{"formula": "amorphous HfO2 with 6.7 OH per nm²", "case": "band of the O-H stretch of weakly hydrogen-bonded OH bonded to two Hf (the lower in wavenumber of 2 such; one mode per cell) at the reacting site before the step O-H* + O-HfCl3* → (O)2HfCl2* + HCl (earlier: HfCl4 binds at O-H and loses Cl as HCl), 1.2 nm² cell", "xc": "rev-vdW-DF2", "remark": "not checked against measurements; one small patch, and a learned potential made the glass", "IR intensity per cell with the field normal to the surface [km/mol]": 84}
{"formula": "Al3Ti", "sg": "I4/mmm, tetragonal", "case": "D0₂₂, ideal shear in the (001)[110] system, relaxed (other stresses zero)", "xc": "r2SCAN", "remark": "past the first instability in r2SCAN", "ε⊥ (normal to the slip plane) at shear strain γ = 21% [%]": 3.4, "ε⊥ (normal to the slip plane) at shear strain γ = 22.8% [%]": 3.9, "ε⊥ (normal to the slip plane) at shear strain γ = 24.5% [%]": 4.5, "ε⊥ (normal to the slip plane) at shear strain γ = 28% [%]": 5.7}
{"formula": "c-BN", "case": "Cu on B's site, charge 0, spin 1, about C2v symmetry, nucleus: N with 4 B at 1.55 to 1.57 Å, 3.98 Å from the atom with the most spin, mean of 2 alike", "xc": "PBEsol on HSE06 geometries", "¹⁴N Fermi contact hyperfine constant [MHz]": 2.26, "dipolar hyperfine coupling T of ¹⁴N (A∥ = A_iso + 2T) [MHz]": 0.96, "CQ(¹⁴N) [MHz]": -0.11, "spin-up minus spin-down electron count in the atom's Voronoi cell [electrons]": 0.030}
{"formula": "wurtzite AlN", "sg": "P63mc", "case": "O on N's site, net spin 1 μB at charge 0 and 0 μB at charge -1", "xc": "DD-r2SCAN", "remark": "one charge is never the lowest (negative U)", "mass-weighted lattice relaxation ΔQ between the 0 and -1 charge states [amu^½ Å]": 3.93, "max. atomic displacement, 0/-1 [Å]": 0.76}
{"formula": "crystalline SiGe (F-43m) containing 6.25 Mg_Si impurities per hundred Si sites (1.5×10²¹ cm⁻³)", "case": "ordered alloy, neutral dopants in a periodic supercell, undoped r2SCAN lattice parameters, without SOC", "xc": "HSE06 on r2SCAN geometries", "remark": "not checked against measurements; its carriers are neither clearly free nor bound; the valence band edge is ill-defined", "doping-induced shift of the lowest level of the split valence band edge (minority spin) [eV]": -0.645, "VBM spectral weight in the lowest of its split levels (minority spin) [%]": 33, "minority-spin VB edge shift (doped − undoped), second-lowest split level [eV]": 0.710, "minority-spin spectral weight of the second-lowest VBM sublevel [%]": 63}
{"formula": "ZnO(0001) (wurtzite, hydroxylated, 5.6 bridging OH/nm²)", "case": "surface Zn atom (bonded to 4 O; 1.2 Å below the adsorbate-free surface's top heavy atom; one of 5 alike) beside reacted SiHMe3 (split into C3H9Si (on O) and H (on Zn)), coverage = 0.92/nm2", "xc": "PBEsol ΔSCF on r2SCAN+rVV10 geometries", "remark": "its lab check passed, but had no case like this; the slab has an unscreened polarization field; the slab's own field lowers the top's lines by roughly 0.2 eV against the substrate's; its calibration, in a metal, may not carry over; other products may be lower", "BE(Zn 2p3/2) relative to E_vac of the surface prior to adsorption (single-line experimental calibration) [eV]": 1024.57}
{"formula": "outward hopping of N at the Al termination of NiAl(100)", "case": "nitrogen overlayer of 4.5 atoms/nm² (3 per cell), most loosely bound atom migrating from its most stable interstitial site in the top 2.15 Å to its most stable adsorption site, others left adsorbed", "xc": "r2SCAN+rVV10 + harmonic transition-state theory on rescaled rev-vdW-DF2 geometries and vibrations", "remark": "not checked against measurements; almost no barrier, so only a formal rate", "log₁₀ k (T = 200 °C, k in s⁻¹)": 12.7, "log₁₀ k (T = 300 °C, k in s⁻¹)": 12.8, "log₁₀ k (T = 400 °C, k in s⁻¹)": 12.8}
{"formula": "reaction Ru(Me-amd)(CO)* → Ru(CO)* + Me-amd* on Ru(10-15) precovered with 11.8 O per nm²", "case": "1.35 nm² cell, Me-amd: N,N'-dimethylacetamidinate", "xc": "r2SCAN+rVV10//rev-vdW-DF2", "remark": "the same calculation in rev-vdW-DF2 missed its lab check on clean surfaces' barriers; the saddle has no imaginary mode on a rigid slab; the search may have missed a lower arrangement of the layer; DFT didn't follow the whole path; it binds differently on the clean surface", "difference in gas-referenced transition-state energy between the covered and clean surfaces (covered − clean) [eV]": 3.16}
{"formula": "pristine Mo(110) slab", "case": "band of the symmetric C-H stretch of CH3 bonded to N (one mode per cell) at the reacting site after the step NMe2* → MeN=CH2* + H* (earlier: NMe2 is adsorbed alone), simulation cell of 1.1 nm²", "xc": "rev-vdW-DF2", "remark": "the product may have lower forms", "average length of the stretching bonds [Å]": 1.105}
{"formula": "SiOCN (amorphous, 11 at% H, model formula Si40O40N18C10H14)", "case": "reaction Si-O + HCl → Si-Cl + H-O of one molecule with one Si-O bond, for one representative 1.6 Å Si–O bond, attacked Si coordinated by 4 O, leaving O by 2 Si, Si–O–Si angle 142°", "xc": "r2SCAN+rVV10", "remark": "barely checked against measurements; the glass is a bond-switching model; probably about 0.2 eV too low, to judge by coupled cluster on molecules; the attacked bond doesn't fully break", "TS energy (relative to the isolated molecule and bare glass) [eV]": 1.57, "transition-state energy above the molecule's lowest state beside the bond [eV]": 1.78}
{"formula": "hydrogen interstitial (H_i) in a-In-Al-Zn-O with In:Al:Zn = 3:1:2", "case": "S5 (154-atom structural model)", "xc": "HISS + transition-state theory with r2SCAN prefactors", "remark": "a learned potential made the glass; the activation energy is too high, to judge by measurements on In-Ga-Zn oxides", "activation energy of diffusion for the defect in the +1 charge state, 100–400 °C [eV]": 1.23, "base-10 logarithm of the diffusivity prefactor D0 in cm²/s in the +1 charge state, 100–400 °C": -1.4}
{"formula": "clean Si(001)-(2×1) surface", "case": "band of the Si-As stretch of AsH2 bonded to Si (mixed with the motion of the slab's own bonds; one mode per cell) at the reacting site after the step AsH3(g) → AsH2* + H* (at the two atoms of one dimer (bare Si and bare Sn)), simulation cell of 2.4 nm²", "xc": "PBEsol", "remark": "not checked against measurements; the product may have lower forms; less sure, as it couples to atoms that were held; rough, from few k-points", "IR intensity per cell summed over both in-plane directions [km/mol]": 49}
{"formula": "zincblende TeZn", "case": "complex of a missing Te atom and Al at the Zn position (VTe–AlZn), charge +1, Cs symmetry, local vibrational mode: the 2nd highest of 4", "xc": "RPBE at r2SCAN's lattice", "remark": "the structure may be metastable in r2SCAN", "harmonic frequency calculated in the 64-atom host supercell with one k-point [cm-1]": 261}
{"formula": "initially bare Pd(111), after adsorbing 15.3 Cl per nm²", "case": "removal of one surface atom as PdCl2(g), 0.79 nm² cell", "xc": "RPBE//r2SCAN+rVV10", "remark": "not checked against measurements; a rebuilt layer, which a real surface needn't reach; an upper bound; its electronic state is in doubt; r2SCAN+rVV10's magnetism here may be an artefact", "removal energy at the easiest site found, with any ligands taken from the surface [eV]": 1.82}
{"formula": "adlayer of iPr-amd on Al-terminated Ni2Al3(10-11)", "case": "1.93 nm² cell, iPr-amd: N,N'-diisopropylacetamidinate", "xc": "rev-vdW-DF2", "remark": "not checked against measurements", "average formation energy ΔE_form per adsorbed species at 0.5 adsorbates/nm², with gaseous CH4, NH3 and H2 as references [eV]": 4.22, "average formation energy ΔE_form per adsorbed species at 1.0 adsorbates/nm², with gaseous CH4, NH3 and H2 as references [eV]": 4.24, "average formation energy ΔE_form per adsorbed species at 1.6 adsorbates/nm², with gaseous CH4, NH3 and H2 as references [eV]": 4.38, "average formation energy ΔE_form per adsorbed species at 2.1 adsorbates/nm², with gaseous CH4, NH3 and H2 as references [eV]": 4.55}
{"formula": "amorphous oxide with a metal composition of In:Ga:Zn = 5:1:3", "case": "In atom (neighbours O at 2.07, 2.08, 2.20 and 2.23 Å; nearest metal Zn at 3.19 Å; 2.08 Å from the defect) with the most spin in its sphere at an O vacancy holding one H (charge 0; as H on metal; the missing O was bonded to 2 In and 2 Zn; nearest metals Zn at 2.0 Å, In at 2.1 Å, In at 2.1 Å, Zn at 3.2 Å and Zn at 3.5 Å)", "xc": "r2SCAN", "remark": "not checked against measurements; a learned potential made the glass; it may ionize in a larger cell; this method's Ga and In couplings were 30 to 70% too small in two measured radicals; the isotropic part lacks core polarization; this form is never the stable one in HSE06", "¹¹⁵In Fermi contact hyperfine coupling [MHz]": 3245, "principal ¹¹⁵In hyperfine coupling constant of least magnitude [MHz]": 3170, "intermediate-magnitude principal value of the ¹¹⁵In hyperfine tensor [MHz]": 3174, "largest-magnitude principal value of the ¹¹⁵In hyperfine tensor [MHz]": 3392}
{"formula": "ligand redistribution Ti(C2H5)F3(g) + Zn(C2H5)2(g) → Ti(C2H5)2F2(g) + Zn(C2H5)F(g)", "xc": "ωB97X-D3(BJ)", "d(Ti-F) for the reacting bond of reactant 1 [Å]": 1.76, "Mayer bond index for the Ti-F bond that reacts in the first reactant": 0.95, "atomic charge of Ti in the first reactant from Hirshfeld population analysis [e]": 0.71, "d(Zn–C) of the reacting bond in the second reactant [Å]": 1.96, "Mayer bond order of the second reactant's reacting zinc–carbon bond": 0.97, "Hirshfeld atomic charge q(Zn) in the second reactant [e]": 0.48}
{"formula": "β-Si3N4(0001) substrate with reactive-site densities of 6.0 NH2/nm² and 6.0 NH/nm²", "case": "reaction N-H* + SiHCl3 → N-SiHCl2* + HCl (first ligand exchange), surface supercell of 1.50 nm²", "xc": "transition-state theory on ωB97M-V//r2SCAN+rVV10", "remark": "r2SCAN+rVV10 missed its lab check on barriers; a lower path may exist", "log10 of the rate coefficient in s⁻¹ for crossing the barrier out of the adsorbed state at 300 °C": 7.5, "log10 of the rate coefficient in s⁻¹ for crossing the barrier out of the adsorbed state at 400 °C": 8.1}
{"formula": "wurtzite CdS (P63mc) with Ga on 2.78% of the Cd sites (5.5×10²⁰ cm⁻³)", "case": "periodic array of neutral dopants, at the undoped r2SCAN+rVV10 lattice, no spin-orbit coupling", "xc": "HSE06 on r2SCAN geometries", "remark": "this method missed its lab check", "Fermi energy EF above the valence-band maximum (VBM) [eV]": 3.053, "blue shift of the absorption edge [eV]": 0.987, "optical effective mass of electrons m*_opt [m_0]": 0.356, "bare plasma energy [eV]": 1.47}
{"formula": "amorphous SiC:H dielectric whose H atomic fraction is 42% (represented by Si40C44H60)", "case": "reaction Si-CH3 + H2S → Si-SH + CH4 of one molecule with one Si-CH3 bond, representative site with a 1.89 Å Si–C bond, target Si bound to 4 C, leaving C bound to 3 H and 1 Si inclined at 111°, 111° and 112° to the bond, initial state with the molecule adjacent", "xc": "r2SCAN+rVV10", "remark": "the glass is a bond-switching model", "Bader charge on the attacked Si atom [e]": 2.74, "net Bader charge on the departing C [e]": -0.74, "net atomic charge of the molecule's S from Bader analysis [e]": 0.09, "Bader charge of the transferred hydrogen [e]": -0.05}
{"formula": "gas-phase dissociative ionization e⁻ + HfCp(NMe2) → HfCp + NMe2⁺ (rearranged) + 2 e⁻", "xc": "ωB97M-V//ωB97X-D3(BJ)", "remark": "not checked against measurements; spin-contaminated", "minimum energy thermochemically required for the reaction at 0 K [eV]": 9.61}
{"formula": "pristine tungsten (110) substrate", "case": "surface W atom (bonded to H and 10 W, and to Si of the adsorbate; level with the adsorbate-free surface's top heavy atom; one of 4 alike) beside intact adsorbed Si2H6, coverage = 0.88/nm2", "xc": "PBEsol ΔSCF on r2SCAN+rVV10 geometries", "remark": "its lab check passed, but had no case like this; partly dissociated, with a bond stretched by over 18%; at best metastable, as a reacted form is lower", "BE(W 4f7/2) relative to the Fermi edge with single-line experimental calibration [eV]": 31.08, "ΔBE(W 4f7/2) vs. the substrate peak [eV]": -0.32}
{"formula": "alpha-quartz SiO2", "sg": "P3221", "case": "Hf on Si's site next to interstitial Li, charge 0, spin 1/2, about C2 symmetry, nucleus: Hf with 4 O at 1.94 to 2.05 Å, part of the defect and with the most spin", "xc": "HSE06", "remark": "hardly checked against measurements for such a metal; this charge is never the stable one; the orbital term is left out, and may be large; the isotropic part lacks core polarization", "isotropic component of the ¹⁷⁷Hf hyperfine tensor [MHz]": 704, "axial part (A∥ − A_iso)/2 of the ¹⁷⁷Hf hyperfine tensor [MHz]": 7.25}
{"formula": "amorphous oxide with a metal composition of In:Ga:Zn = 1:1:2", "case": "O atom (bonded to 1 In, 1 Ga and 1 Zn; 3.04 Å from the defect) at an O vacancy (charge +2; the missing O was bonded to 2 In and 1 Ga; nearest metals In at 2.3 Å, In at 2.3 Å, Ga at 3.2 Å, Ga at 3.3 Å and Ga at 3.3 Å)", "xc": "r2SCAN", "remark": "not checked against measurements; a learned potential made the glass; includes a lasting rearrangement of the glass; without the cell's charged background, about 0.2 eV higher per unit of positive charge; with the core hole its sign may differ", "initial-state oxygen 1s core-electron binding energy minus its mean value in the film without defects [eV]": 0.33, "initial-state contribution to the O 1s binding energy shift, referenced to the same atom with no defect present [eV]": 0.55}
{"formula": "reaction Ni(CO)* → Ni* + CO* on Si-terminated NiSi2(111) precovered with 15.6 Ni per nm²", "case": "A = 1.15 nm²", "xc": "RPBE//rev-vdW-DF2", "remark": "this method puts whole depositions too far uphill", "reaction energy at infinite separation of the adsorbed species [eV]": 0.37}
{"formula": "reactant-side complex on the gas-phase abstraction pathway from W(CH3)6 + O to W(CH2)(CH3)5 + OH", "case": "in the S = 1 spin state", "xc": "ωB97X-D3(BJ)", "C–H separation for the bond that undergoes scission in the reaction [Å]": 1.11, "MBO(C–H) for the bond broken during the reaction": 0.93, "O–H distance (bond formed in the reaction) [Å]": 2.68, "Mayer bond order of the O–H bond formed in the reaction": 0.00}
{"formula": "bare tetragonal SrTiO3(001), SrO-ended", "case": "ordered monolayer of the sulfonic acid C18H38O3S (R-SO3H → RSO3* + H*, R = octadecyl, H* on a surface anion), coverage 2.2 molecules nm⁻², 2 per surface cell", "xc": "BEEF-vdW on rev-vdW-DF2 geometries", "remark": "not checked against measurements", "energy change per molecule on reaction of the gas with the uncoated surface (negative if energy is released) [eV]": -4.11}
{"formula": "amorphous gallium zinc oxide with an atomic Ga:Zn ratio of 1:5", "case": "Zn atom (bonded to 4 O; 3.88 Å from the defect) at interstitial H (charge -1; as H on metal; nearest metals Zn at 1.6 Å, Zn at 1.7 Å, Zn at 2.7 Å, Zn at 2.9 Å and Zn at 3.0 Å)", "xc": "r2SCAN", "remark": "not checked against measurements; a learned potential made the glass; usually not the lowest form at this charge; includes a lasting rearrangement of the glass; without the cell's charged background, about 0.2 eV higher per unit of positive charge; with the core hole its sign may differ", "initial-state zinc 1s core-electron binding energy minus its mean value in the film without defects [eV]": 0.11, "initial-state contribution to the Zn 1s binding energy shift, referenced to the same atom with no defect present [eV]": 0.03}
{"formula": "Si_2O≡Si dangling bond near the Si(001)/HfO2 interface", "case": "0.6 Å into the Si from interface 2, the lower (001) face of Si against HfO2, total charge 0, reaction: among the atoms of Si-F + H2O, a step that breaks Si-F, Hf-O, O-Hf, Hf-O and O-H and forms Si-O, O-Hf, O-H, Hf-F and Hf-O", "xc": "r2SCAN", "remark": "one path at one site in one model; a more direct path may be much lower; an end point may not be fully relaxed; not checked against measurements", "Ea (forward) [eV]": 1.85}
{"formula": "ZrSiO4", "sg": "I41/amd", "case": "P on Si's site next to a vacancy of Si, charge 0, spin 1/2, about Cs symmetry, nucleus: Si with 4 O at 1.62 to 1.64 Å, 4.32 Å from the atom with the most spin, mean of 2 alike", "xc": "DD-PBE0 on HSE06 geometries", "remark": "the isotropic part lacks core polarization", "²⁹Si isotropic hyperfine coupling constant [MHz]": 0.58, "anisotropic ²⁹Si hyperfine constant b (A∥ = a + 2b) [MHz]": -0.13}
{"formula": "In4AsP3", "sg": "P-43m", "case": "interstitial Pd, an ordered alloy", "xc": "DD-RSH-CAM", "remark": "a lower state may be missing; unreliable, as a larger cell changes the relaxation energy greatly; this method missed its lab check on levels", "structural relaxation energy after a defect of charge +1 captures an electron [eV]": 0.20, "average phonon energy ⟨ħω⟩ for electron trapping at a defect of charge +1 [meV]": 25}
{"formula": "H in place of one Ti atom 2.2 Å below the Ti(0001) surface", "case": "H sits at the side of the vacancy, whose formation is included", "xc": "rev-vdW-DF2", "remark": "magnetic, but relaxed without spin; a whole plane shifted sideways, so it may depend on the slab's size; metastable, as a structure with a displaced host atom lies over 1 eV lower", "height h of H above the top atoms of the bare surface [Å]": -1.33, "H displacement from the ideal lattice site [Å]": 1.15, "distance between H and the closest Ti atom [Å]": 1.88, "Bader charge of the hydrogen atom [e]": -0.69, "maximum host-atom displacement [Å]": 0.83}